{"compound": "Al6PdY2Si4", "space_group": "R-3m, no. 166", "method": "DFT (r2SCAN)", "spectral reflectance R(λ) at 450 nm [%]": 47, "spectral reflectance R(λ) at 550 nm [%]": 53, "spectral reflectance R(λ) at 633 nm [%]": 52, "spectral reflectance R(λ) at 650 nm [%]": 52}
{"compound": "Ga3Ba2Ge5", "space_group": "P-4m2, no. 115", "method": "DFT (r2SCAN)", "mean imaginary dielectric constant ε₂ due to interband transitions at wavelengths of 800 to 2500 nm": 28}
{"compound": "PdCoTa", "space_group": "Cmcm, no. 63", "method": "DFT (r2SCAN)", "ρλ along the worst axis [×10⁻¹⁶ Ω m²]": 22.2}
{"compound": "ScLaSrO4", "space_group": "I4mm, no. 107", "method": "DFT (r2SCAN)", "effective hole mass parallel to the ab plane [m_0]": 2.9, "effective hole mass along the crystallographic c axis [m_0]": 1.3}
{"compound": "HfO5S", "space_group": "Pnma, no. 62", "method": "DFT (r2SCAN)", "Hf 5d orbital occupancy per atom": 1.7, "occupied Hf 5d band centre relative to the VBM [eV]": -3.81, "S 3p orbital occupancy per atom": 1.2, "occupied S 3p band centre relative to the VBM [eV]": -7.29, "O 2p orbital occupancy per atom": 4.9, "occupied O 2p band centre relative to the VBM [eV]": -3.46}
{"compound": "Co3Nb2Ge", "space_group": "P6_3/mmc, no. 194", "method": "DFT (r2SCAN)", "volume-normalised absorption cross-section of a small spherical particle in water over 400–700 nm [μm²/μm³]": 12, "volume-normalised absorption cross-section of a small spherical particle in water over 700–1350 nm [μm²/μm³]": 3.8}
{"compound": "Fe3Mo", "space_group": "Fm-3m, no. 225", "method": "DFT (r2SCAN)", "mean atoms-in-molecules (AIM) charge on Mo [e]": 0.29, "mean atoms-in-molecules (AIM) charge on Fe [e]": -0.10}
{"compound": "Cs3HSe2O8", "space_group": "C2/c, no. 15", "method": "DFT (r2SCAN)", "bulk modulus [GPa]": 21}
{"compound": "MnKTe2", "space_group": "I-4m2, no. 119", "method": "r²SCAN+rVV10", "remark": "metallic, and in good metals electrons carry most of the heat", "bulk-to-shear modulus ratio": 2.92, "longitudinal wave speed c_L [km s⁻¹]": 2.92, "transverse elastic wave velocity v_t [km s⁻¹]": 1.42, "average speed of sound [km s⁻¹]": 1.59, "Debye characteristic temperature [K]": 148, "minimum lattice contribution to the thermal conductivity [W m⁻¹ K⁻¹]": 0.31}
{"compound": "SbAsTe3", "space_group": "Pnma, no. 62", "method": "r²SCAN+rVV10", "energy above the convex hull [meV/atom]": 31, "crystal binding energy relative to isolated atoms [eV per atom]": 2.71, "mass density [g/cm^3]": 5.98, "DFT+SOC formation energy [eV per atom]": -0.030}
{"compound": "MgCaSrSbAs", "space_group": "Cmc2_1, no. 36", "method": "r²SCAN+rVV10", "C11 [GPa]": 88.2, "C12 [GPa]": 24.4, "C13 [GPa]": 31.3, "C22 [GPa]": 67.9, "C23 [GPa]": 24.1, "C33 [GPa]": 72.0}
{"compound": "AlFe5V4", "space_group": "P4/mmm, no. 123", "method": "DFT (r2SCAN)", "3d-projected local density of states at the Fermi level per eV per vanadium atom": 0.62, "3d-projected local density of states at the Fermi level per eV per iron atom": 0.59, "3p-projected local density of states at the Fermi level per eV per aluminum atom": 0.11}
{"compound": "ZnHfBaAs3", "space_group": "P2_1/m, no. 11", "method": "r²SCAN+rVV10", "lightness in the CIE L*a*b* color space": 67, "CIE a*": 2, "CIELAB b*": 6, "colour coordinate C* (CIELAB)": 6}
{"compound": "ZnAuMg", "space_group": "I4mm, no. 107", "method": "DFT (r2SCAN)", "imaginary part of the interband dielectric function at 0.5 eV": 32, "imaginary part of the interband dielectric function at 0.75 eV": 17, "imaginary part of the interband dielectric function at 1 eV": 17, "imaginary part of the interband dielectric function at 1.25 eV": 28, "imaginary part of the interband dielectric function at 1.5 eV": 24, "imaginary part of the interband dielectric function at 2 eV": 16}
{"compound": "AlYLa6", "space_group": "P4/mmm, no. 123", "method": "DFT (r2SCAN)", "volume-normalised absorption cross-section of a small spherical particle in water over 400–700 nm [μm²/μm³]": 16, "volume-normalised absorption cross-section of a small spherical particle in water over 700–1350 nm [μm²/μm³]": 3.2}
{"compound": "Zn2MoO4(TeO3)", "space_group": "P21", "method": "r²SCAN shifted to the HSE06 gap", "long-wavelength limit of the optical refractive index n_∞": 2.00, "optical dielectric constant": 4.00, "index of refraction n for 589 nm light": 2.05, "double refraction at long wavelengths": 0.025, "Δn(589 nm)": 0.030, "reciprocal dispersive power": 27}
{"compound": "BiPd2", "space_group": "I4/mmm, no. 139", "method": "DFT (r2SCAN)", "volume-normalised absorption cross-section of a small spherical particle in water over 400–700 nm [μm²/μm³]": 16, "volume-normalised absorption cross-section of a small spherical particle in water over 700–1350 nm [μm²/μm³]": 6.1}
{"compound": "Pt7Pd2Ba3", "space_group": "R-3m, no. 166", "method": "DFT (r2SCAN)", "Ba 5p orbital occupancy per atom": 6.0, "normalized first moment of the occupied Ba 5p projected density of states about E_F [eV]": -13.08, "Pd 4d orbital occupancy per atom": 9.4, "normalized first moment of the occupied Pd 4d projected density of states about E_F [eV]": -2.41, "Pt 5d orbital occupancy per atom": 9.1, "normalized first moment of the occupied Pt 5d projected density of states about E_F [eV]": -2.92}
{"compound": "MoW3V3", "space_group": "P-1, no. 2", "method": "DFT (r2SCAN)", "plasma frequency [eV]": 5.09, "Fermi velocity v_F (rms) [×10⁵ m/s]": 4.86, "electrical resistivity times electron MFP [×10⁻¹⁶ Ω m²]": 10.3, "minimum plasma energy ħω_p [eV]": 4.63, "plasma frequency along the direction where it is highest [eV]": 5.68, "best-axis ρλ [×10⁻¹⁶ Ω m²]": 8.61}
{"compound": "AuCePbTe3", "space_group": "P2_1/m, no. 11", "method": "r²SCAN+rVV10", "total magnetic moment per atom [Bohr magnetons per atom]": 0.00}
{"compound": "Sr3Rb3IO8", "space_group": "R-3m, no. 166", "method": "DFT (r2SCAN)", "in-plane electron effective mass m*_ab [m_0]": 0.52, "electron effective mass m_e* along the c direction [m_0]": 0.57}
{"compound": "InLiNaBr3", "space_group": "P2_1/m, no. 11", "method": "r²SCAN+rVV10", "effective mass of electrons [m_0]": 0.62}
{"compound": "MgCaSr", "space_group": "Pnma, no. 62", "method": "DFT (r2SCAN)", "cell volume per atom [Å³/atom]": 39.4}
{"compound": "UOS", "space_group": "P4/nmm, no. 129", "method": "DFT (r2SCAN)", "imaginary part of the interband dielectric function at 3 eV": 5.5, "imaginary part of the interband dielectric function at 5 eV": 4.5}